## R-type (parallel) bilayer InSe with the stacking sequence AbbA BccB, sites lettered from the bottom, anions in capitals, doped by two symmetric gates, carriers at 300 K, atoms held fixed
rev-vdW-DF2 with spin-orbit coupling results
remark: not checked against measurements; rough if the carriers fill a light pocket
Fermi energy minus valence-band-edge energy at a sheet hole density of 3×10¹³ cm⁻²: 20 meV
Fermi energy minus valence-band-edge energy at a sheet hole density of 1×10¹³ cm⁻²: 53 meV
Fermi energy minus valence-band-edge energy at a sheet hole density of 0.3×10¹³ cm⁻²: 86 meV
Fermi level relative to the conduction band minimum at an electron density of 0.3×10¹³ cm⁻²: 59 meV
Fermi level relative to the conduction band minimum at an electron density of 1×10¹³ cm⁻²: 136 meV
Fermi level relative to the conduction band minimum at an electron density of 3×10¹³ cm⁻²: 382 meV

## bare W(110), reaction Mo(NtBu)2(NMe2)2 → Mo(NtBu)(NMe2)2* + NtBu* (Mo(NtBu)2(NMe2)2 = bis(tert-butylimido)bis(dimethylamido)molybdenum) at a full inhibitor layer of trimethoxy(propyl)silane (bound by Si(nPr)(OMe)3 → SiC5H13O2* + CH2O* + ½ H2; 2.0 per nm²), less one molecule per cell,, 1.48 nm² cell
rev-vdW-DF2//r2SCAN+rVV10 results
remark: not checked against measurements; a higher saddle may lie on the way; the reference layer relaxed to a lower form
apparent activation energy relative to the separated reactants: 0.35 eV
activation barrier from the adsorbed state: 1.70 eV
ETS(inhibited) − ETS(uninhibited), each at its best site: 4.80 eV